Calculated properties

titanium chromium aluminum nitride Ti4CrAlN2 (space group P-6m2) by MACE-MPA-0 (machine-learned potential) -> V/N 12.8 Å³/atom
TiSi4C5 (space group P3m1) by PET-OMat-S (machine-learned potential) (remark: without LO-TO splitting) -> highest optical phonon frequency at Γ 871 cm^-1
SnSeTe (space group P63mc), on the lattice of MoSeTe by PBE+D3(BJ) -> avg. NN distance r_NN 2.820 Å, mean Sn-site bond distance (CN = 6) 2.914 Å
Nb-Mo compound NbMo (space group Cmmm), +1.5% biaxial strain parallel to (100) by DFT (PBEsol) -> N(E) within ~0.2 eV of E_F 0.643 states/eV per atom, ⟨v_F⟩ 7.444 10⁵ m/s, strain energy 9.061 meV per atom, average in-plane normal stress (+ tensile, − compressive) 6.151 GPa